reaction SiH2Cl2* → SiHCl2* + H* on Ni/Si-terminated NiSi(111) precovered with 1.9 acac per nm², 1.54 nm² cell, acac: acetylacetonate | harmonic transition-state theory on optB88-vdW//rev-vdW-DF2 (remark: the same calculation in rev-vdW-DF2 missed its lab check on clean surfaces' barriers) | log₁₀ of the forward rate constant kf (s⁻¹) at 200 °C 12.9 | log₁₀ of the forward rate constant kf (s⁻¹) at 300 °C 13.0 | log₁₀ of the forward rate constant kf (s⁻¹) at 400 °C 13.0 | base-10 logarithm of the per-site reverse rate constant in s⁻¹ at 300 °C and unit coverages 3.3 | log10 of the reactive sticking coefficient at 300 °C, neglecting site blocking by the layer -0.1